First-principles data

| formula | case | functional | remark | result |
|---|---|---|---|---|
| 4H-SiC | vacancy–H defect pair (V_Si–H_i), 4H polytype, charge -1, C3v symmetry, local vibrational mode: the highest of 3, mainly a stretch of C-H | HSE06 at r2SCAN's lattice | the ground state's spin is unsure | harmonic frequency ω 3033 cm^-1 |
| amorphous Al2O3 surface model (OH coverage = 7.2 nm⁻²) | band of the bend of OH bonded to two Al (the 6th highest in wavenumber of 6 such; one mode per cell), 1.1 nm² cell | rev-vdW-DF2 | such values missed their lab check in r2SCAN+rVV10; one small patch, and a learned potential made the glass | harmonic frequency ω 713 cm^-1 |
| Si(100)-(2×1), with one OH and one H on each dimer, and every OH on the same side of the row | band of the wag of CH2 bonded to C and N (mixed with the umbrella of CH3 bonded to C; 3 modes per cell) at the reacting site after the step O-H* + Hf(NEtMe)4 → O-Hf(NEtMe)3* + HNEtMe, 1.2 nm² cell | PBEsol | the product may have lower forms | intensity-weighted centroid of the harmonic frequencies 1316 cm^-1 |
| β-Si3N4(0001) with 6.0 NH2 and 6.0 NH per nm² | gain peak (mostly the antisymmetric N-H stretch of hydrogen-bonded NH2 bonded to Si) in the infrared difference spectrum (after less before, reacting groups only, field normal to the surface, 20 cm-1 line width) of the step N-H* + Hf(NEtMe)4 → N-Hf(NEtMe)3* + HNEtMe, 1.5 nm² cell | r2SCAN+rVV10 | such values missed their lab check in r2SCAN+rVV10; the product may have lower forms | harmonic frequency ω 3567 cm^-1 |